Lu2Sc2InN5 in C2; r²SCAN; directionally averaged hole effective mass (harmonic mean): 0.449 m_e
orthorhombic BaCaSn in Pnma, orthorhombic, (0 0 1) slab, 19.1 Å thick layer; r²SCAN; calculated smallest valence-to-conduction band gap at the same k-point: 0.605 eV
rhombohedral BaLaTe2 in R3m, rhombohedral, Sr on the Ba site (SrBa), 1 out of 7; r²SCAN; mean density of states in a window of roughly ±0.4 eV centred on EF: 0.522 states/eV per atom
orthorhombic Nb3Ir5 in Amm2, orthorhombic; DFT-LDA; mean density of states in a window of roughly ±0.4 eV centred on EF: 0.688 states/eV per atom
triclinic Pb6S2Se3Te in P-1, triclinic, neutral vacant Pb site (VPb) (next to 2 S, 3 Se and 1 Te), 36 atoms per supercell, pure elements as reference; GGA-PBEsol; defect formation enthalpy ΔHf: 2.1 eV
scheelite-type BaMoO4 in I41/a, P substituting for Mo, 1 in 4; r2SCANh; calculated widest gap in the density of states around EF: 3.790 eV; calculated E_LUMO − E_HOMO: 0.912 eV; total spin magnetic moment of the cell: 1 μ_B; maximum site-projected spin moment: 0.225 μ_B; vs lab value: undoped BaMoO4 (scheelite, I41/a): optical gap = 4.3 eV (powder, solid-state synthesis at 900 C, crystallite size 154 nm, UV-Vis absorption)
monoclinic Nb2WS5Se in Cm, monoclinic, neutral vacant W site (VW), 36 atoms per supercell, pure elements as reference; r2SCAN+D3(BJ); defect formation enthalpy ΔHf: 5.5 eV
monoclinic Ag3SF2 in C2/m, monoclinic, P on the S site (PS), 1 out of 5; GGA-PBEsol; unit-cell parameter a: 5.926 angstrom; unit cell dimension b: 11.69 angstrom; lattice parameter c: 3.436 angstrom; mean distance between the dopant and its 6 nearest neighbours: 2.432 angstrom; ΔV_atom/V_atom: 0.972 %
cubic RbKNaSb in F-43m, cubic, (1 1 0) slab, 8.6 Å thick layer; HISS; calculated smallest valence-to-conduction band gap at the same k-point: 0.789 eV
orthorhombic BiAlO3 in Pnma, orthorhombic, (1 0 0) slab, 10.8 Å thick layer; GGA-PBEsol; EA: 3.3 eV
cubic ErAuCu4 in F-43m, cubic, Zn on the Cu site (ZnCu), 25% Zn-doped; GGA-PBEsol (remark: doubtful); mean density of states in a window of roughly ±0.4 eV centred on EF: 1.143 states/eV per atom
orthorhombic Pd8GaGe2 in Immm, orthorhombic, (0 0 1) slab, 5.8 Å thick layer; HSE; mean density of states in a window of roughly ±0.2 eV centred on EF: 0.325 states/eV per atom
orthorhombic BiSbOS2 in Cmc2_1, orthorhombic; mBJ; directionally averaged hole effective mass (harmonic mean): 0.606 m_e; median photon energy hν for optical transitions: 4.453 eV
NaP2SbS6 in P21, Ge substituting for P (site 1 of 2), 1 in 8; r2SCAN+D3(BJ)-ATM; total spin magnetic moment of the cell: 1 μ_B; maximum site-projected spin moment: 0.123 μ_B
MgCd2ZnSe4 in P3m1, (11-20) surface, 10.5 Å film; vdW-DF3-opt1; IP: 6.0 eV
orthorhombic Si5Ge2Sn3 in Imm2, orthorhombic, As on the Ge site (AsGe) (next to 4 Sn), 1 out of 6; GGA-PBEsol; calculated E_LUMO − E_HOMO: 0.000 eV